Calculated properties

Task: estimate the DFT-r2SCAN result for RbCrP2O5S2 in C2, #5.
Answer: O 2p electron count per atom (filled states) 4.9, mean energy of the filled oxygen 2p states measured from the valence band edge -4.22 eV, S 3p electron count per atom (filled states) 4.6 and mean energy of the filled sulfur 3p states measured from the valence band edge -1.95 eV

Q: What does r2SCAN+rVV10 give for Rb2Ba6Sb5HO in I4/mcm, #140?
A: The Rb 4p electron count per atom (filled states) is 6.0, the mean energy of the filled rubidium 4p states measured from the valence band edge is -11.93 eV, the Ba 5p electron count per atom (filled states) is 5.9, the mean energy of the filled barium 5p states measured from the valence band edge is -13.43 eV, the Sb 5s electron count per atom (filled states) is 1.8 and the mean energy of the filled antimony 5s states measured from the valence band edge is -8.19 eV.

Task: estimate the DFT-r2SCAN result for La5NiZn4 in P4/mmm, #123.
Answer: La 5d electron count per atom (filled states) 2.6, DOS-weighted average of E − E_F over occupied La 5d states -1.66 eV, La 4f electron count per atom (filled states) 0.2, DOS-weighted average of E − E_F over occupied La 4f states -1.03 eV, Ni 3d electron count per atom (filled states) 8.8 and DOS-weighted average of E − E_F over occupied Ni 3d states -1.63 eV

Task: estimate the DFT-r2SCAN result for Cu8AuAl2 in C2/m.
Answer: Cu 3d electron count per atom (filled states) 9.8, DOS-weighted average of E − E_F over occupied Cu 3d states -3.28 eV, Au 5d electron count per atom (filled states) 9.7, DOS-weighted average of E − E_F over occupied Au 5d states -5.19 eV, Al 3p electron count per atom (filled states) 2.7 and DOS-weighted average of E − E_F over occupied Al 3p states -4.27 eV

Q: What does DFT-r2SCAN give for Lu2Pd2O7 in Fd-3m?
A: The O 2p electron count per atom (filled states) is 4.9 and the mean energy of the filled oxygen 2p states measured from the valence band edge is -2.82 eV.

Task: estimate the DFT-r2SCAN result for Sc3Ag2In4 in C2/m, #12.
Answer: Sc 3d electron count per atom (filled states) 1.9, DOS-weighted average of E − E_F over occupied Sc 3d states -1.52 eV, Ag 4d electron count per atom (filled states) 9.7, DOS-weighted average of E − E_F over occupied Ag 4d states -5.28 eV, In 5s electron count per atom (filled states) 1.2 and DOS-weighted average of E − E_F over occupied In 5s states -6.13 eV

Q: What does DFT-r2SCAN give for K2PO4 in P2_1/c, #14?
A: The K 3p electron count per atom (filled states) is 6.0, the mean energy of the filled potassium 3p states measured from the valence band edge is -11.34 eV, the P 3p electron count per atom (filled states) is 1.1, the mean energy of the filled phosphorus 3p states measured from the valence band edge is -4.36 eV, the O 2p electron count per atom (filled states) is 4.9 and the mean energy of the filled oxygen 2p states measured from the valence band edge is -2.45 eV.

Q: What does DFT-r2SCAN give for Ir3In2Sn2 in C2/m, #12?
A: The Ir 5d electron count per atom (filled states) is 8.1, the DOS-weighted average of E − E_F over occupied Ir 5d states is -2.79 eV, the In 5s electron count per atom (filled states) is 1.2, the DOS-weighted average of E − E_F over occupied In 5s states is -5.92 eV, the In 5p electron count per atom (filled states) is 1.9 and the DOS-weighted average of E − E_F over occupied In 5p states is -3.89 eV.